Simulation summary

(2×1)-reconstructed Si(100) surface with one Cl per dimer atom, of which 3.4 per nm² are then replaced with F, recoil ejection of F from the surface, kick along the outward normal to the F atom, which has 1 F-Si bond to the surface and lies 0.42 Å below the highest atom, 1.18 nm² cell at 0 K | DFT (r2SCAN) (remark: Bader's method divides the host's own bonds unreliably) | average Bader charge on the bonded Si neighbours prior to recoil 0.83 e